Simulation summary

formula  case  functional  remark  result
GaMe3 adsorbed on amorphous SiO2 with 4.1 F per nm²  0.69 intact molecules per nm²  rev-vdW-DF2//r2SCAN+rVV10  not checked against measurements; one small patch, and a learned potential made the glass; the surface is metastable, as it has a lower form  energy of adsorption, negative when adsorption is favorable -0.44 eV
Rh(acac)(CO)2 adsorbed on Rh(211)  acac: acetylacetonate  optB88-vdW//rev-vdW-DF2  the same calculation in rev-vdW-DF2 missed its lab check; some starts fell apart, so it may be short-lived  E<sub>ad</sub> (negative = bound) -4.07 eV; formation energy w.r.t. Rh(s) + CH<sub>4</sub>(g) + H<sub>2</sub>O(g) + H<sub>2</sub>(g) 5.28 eV
RuCp2 adsorbed on Si(111), with one H on each top Si atom  0.87 intact molecules per nm²  ωB97M-V//r2SCAN+rVV10  not checked against measurements  energy of adsorption, negative when adsorption is favorable -0.49 eV
hexafluorobutadiene adsorbed on Mo(110), with half a layer of O in threefold hollows (2×1)  0.89 intact molecules per nm²  rev-vdW-DF2  not checked against measurements; a bond of the surface opens  energy of adsorption, negative when adsorption is favorable -0.84 eV
C<sub>2</sub>H<sub>4</sub> adsorbate on a distorted, bare cubic TaN(100) slab  0.65 intact molecules per nm²  RPBE  the same calculation in r2SCAN+rVV10 missed its lab check; the thin slab distorts; the surface is metastable, as it has a lower form  energy of adsorption, negative when adsorption is favorable -0.80 eV
SiH<sub>2</sub> adsorbed on hydroxylated monoclinic HfO<sub>2</sub>(-111) with 2.3 × 10¹⁴ terminal and 2.3 × 10¹⁴ bridging OH per cm²  0.76 intact molecules per nm²  HSE06-D3//r2SCAN+rVV10  not checked against measurements  energy of adsorption, negative when adsorption is favorable -2.70 eV
imidazole adsorbed on TiN(111), with a full layer of O in the places of the next N  1.08 intact molecules per nm²  r2SCAN+rVV10  not checked against measurements; an idealized termination; a bond of the surface opens  energy of adsorption, negative when adsorption is favorable -0.93 eV
SiHCl<sub>3</sub>/β-Si<sub>3</sub>N<sub>4</sub>(0001) with 6.0 NH<sub>2</sub> and 6.0 NH per nm²  0.67 intact molecules per nm²  r2SCAN+rVV10  not checked against measurements  energy of adsorption, negative when adsorption is favorable -0.63 eV